## Hf5SiN8 (#166), P = 15 GPa
HSE06@PBE results
calculated Eg (direct): 2.347 eV

## SbB2N3 (Fmm2)
rev-vdW-DF2 results
electronic density of states near the Fermi level (within about 0.2 eV): 0.063 states/eV per atom

## BaSrHfGeO6 (F-43m)
DFT-r2SCAN results
effective mass of electrons: 0.44 mₑ

## antiperovskite Sr3SnO
optB86b-vdW results
B0: 49 GPa